Computed values

Ca2Al2Se5 (P-3m1, #164), +1% biaxial strain parallel to (0001) by MACE-MPA-0+D3(BJ) (machine-learned potential) → strain energy per atom 1.363 meV atom⁻¹, average in-plane stress (σ_xx + σ_yy)/2 (tensile > 0) 0.833 GPa
CoFeSb (P4/nmm) by optB86b-vdW (remark: doubtful: it includes the strain energy of another functional's geometry) → E_f 0.06 eV/atom
RuNi5Sn2 (I4/mmm, #139) by PBEsol → min. optical phonon freq. at Γ (imag. as negative) 66.21 cm^-1
PdPt7Ge2 (Cm) by MACE-MPA-0 (machine-learned potential) → E_f -0.25 eV/atom
Sn4PbGeSi2 (I-4, #82) by PBEsol → polycrystalline longitudinal sound velocity 3.940 km s⁻¹, transverse elastic wave velocity in the polycrystal 2.231 km s⁻¹, Debye temperature from elastic constants 238.3 K
Sr3InO (Pm-3m, #221), -2% biaxial strain parallel to (001) by r²SCAN → min. optical phonon freq. at Γ (imag. as negative) 83.83 cm^-1
Lu2SnSe (R-3m, #166) by PBEsol → E_f -1.12 eV/atom
RbMgSbBr6 (P312, #149) by r2SCAN-L → E_f -1.38 eV/atom
ZrRuS (F-43m, #216) by PET-OMat-S (machine-learned potential) → G_Hill 63.57 GPa, Hill-averaged Young's modulus 164.6 GPa, C11 201.8 GPa, C12 99.51 GPa, C44 73.52 GPa, VRH Poisson's ratio 0.295
Sr2PBr (I4_1/amd, #141) by HSE06 → computed E_gap 2.00 eV
LiAgIn2S4 (I-4) by PBEsol → volume 23.1 Å^3/atom
AgAuSn8 (C222, #21), -1% biaxial strain parallel to (100) by r2SCAN+SOC (remark: doubtful) → strain energy per atom 1.552 meV atom⁻¹
tetragonal CHN (I4mm, #107), under an applied pressure of 6 GPa by vdW-DF-C09 → min. optical phonon freq. at Γ (imag. as negative) 334.1 cm^-1
LaPt2Cu2 (P4/mmm) by MS2 → volume 18.2 Å^3/atom
Rb5TlC2O6F2 (Pm, #6) by HSE06 → volume 19.5 Å^3/atom
HgZn5Se6 (C222, #21) by r²SCAN (remark: without LO-TO splitting) → top zone-centre optical mode 226 cm^-1
MgTiRhGa (F-43m, #216) by PBEsol+DMFT → maximum dynamically screened moment of a d shell in the paramagnetic state 0.045 μB, largest instantaneous d-electron local moment 1.658 μB
MoAl (Cmcm) by r2SCAN-L → volume 15.1 Å^3/atom
RbNaHgF6 (P312, #149) by PET-MAD-S 1.6 (machine-learned potential) → volume 19.5 Å^3/atom
PtGe2 (Pnnm, #58), +3.6% axial strain along [001] at fixed cross-section by HSE12 → computed E_gap 0.00 eV; vs observed: unstrained PtGe2 (Pnnm): band gap 0 eV (metallic, no gap)
MgCdPbSiPAs3 (P1) by PBEsol → G_Hill 24.21 GPa, Hill-averaged Young's modulus 63.58 GPa, highest phonon frequency at q = 0 for the cell used in the calculation 435.4 cm^-1, ΔE_mix vs. P1 Mg2PbSiPAs3 and P1 Cd2PbSiPAs3 -0.651 meV atom⁻¹, VRH Poisson's ratio 0.313, polycrystalline longitudinal sound velocity 4.173 km s⁻¹
NbMoSi (P-62m, #189) by PET-OMAD-S (machine-learned potential) → min. optical phonon freq. at Γ (imag. as negative) 109.9 cm^-1
Rh5Sn3 (Cmmm, #65) by PET-OMat-S (machine-learned potential) → min. optical phonon freq. at Γ (imag. as negative) 54.53 cm^-1
Sr3Ca3SnS8 (R-3m, #166) by r²SCAN → volume 26.3 Å^3/atom
LaPdZnGa2 (I-4m2, #119) by PET-OMat-S (machine-learned potential) → E_f -0.65 eV/atom
La2PdCu (Amm2) by PBEsol → density of states within about 0.2 eV of the Fermi energy 1.027 states/eV per atom, average v_F 3.065 10⁵ m/s, G_Hill 13.78 GPa, Hill-averaged Young's modulus 38.42 GPa, VRH Poisson's ratio 0.394, polycrystalline longitudinal sound velocity 3.214 km s⁻¹
SrAuH3 (R3m, #160), in the unit cell of BaAuH3 by HSE06 → computed E_gap 1.98 eV
Cd3Al3Sb3S2O (Cm, #8) by MACE-MPA-0 (machine-learned potential) → E_f -0.57 eV/atom
Ti2NbWN2 (P4mm) by PBEsol → product of resistivity and electron mean free path in the ab plane 6.273 10⁻¹⁶ Ω m², (ρλ)_c 39.27 10⁻¹⁶ Ω m², VRH Poisson's ratio 0.295, polycrystalline longitudinal sound velocity 6.434 km s⁻¹, transverse elastic wave velocity in the polycrystal 3.470 km s⁻¹, Debye temperature from elastic constants 502.8 K
KBC (P6_3/mmc, #194) by vdW-DF3-opt1 → volume 11.4 Å^3/atom
In4N2PAs (I-42m, #121) by PET-OMAD-S (machine-learned potential) → volume 20.6 Å^3/atom
CsAsSTe (R3m, #160) by LDA → computed E_gap 1.00 eV